{"formula": "PtPdSi2", "sg": "Pm", "xc": "PET-OMat-S (machine-learned potential)", "shear modulus (VRH average) [GPa]": 63.55, "modulus of elasticity (Hill average) [GPa]": 168.2, "VRH Poisson's ratio": 0.323, "longitudinal sound velocity vl (polycrystalline) [km s⁻¹]": 4.994, "S-wave velocity of the polycrystalline material [km s⁻¹]": 2.552, "Debye temperature from elastic wave velocities [K]": 343.5}
{"formula": "SnGeBi4Te8", "case": "sheet", "xc": "rSCAN", "remark": "doubtful", "CBM depth below vacuum [eV]": 5.05}
{"formula": "PdAu", "sg": "R3̄m", "case": "+1.5% biaxial strain in the (10-10) plane", "xc": "PBEsol", "computed bandgap energy [eV]": 0.00}
{"formula": "Ni₂Cu₃", "sg": "I4/mmm", "case": "+2% uniaxial strain along [110]", "xc": "PET-OMAD-S (machine-learned potential)", "volume [Å3/atom]": 10.9}
{"formula": "BaNiS₂", "sg": "P4/nmm", "case": "+2% uniaxial strain along [110]", "xc": "vdW-DF2", "remark": "doubtful", "D(E) averaged from about 0.2 eV below to about 0.2 eV above EF [states/eV per atom]": 0.645}
{"formula": "Ti2VCu3", "sg": "P3m1", "case": "at 6 GPa", "xc": "PBE", "D(E) averaged from about 0.2 eV below to about 0.2 eV above EF [states/eV per atom]": 0.823}
{"formula": "Na6SnWO8", "sg": "P2", "case": "+2.4% biaxial strain in the (001) plane, other dimensions held", "xc": "PBEsol", "strain-induced change in total energy [meV/atom]": 7.798, "average in-plane stress (tensile positive) [GPa]": 3.978}
{"formula": "Ga₂AlP₃", "sg": "P3m1", "xc": "PET-OMat-S+D3(BJ) (machine-learned potential)", "volume [Å3/atom]": 20.2}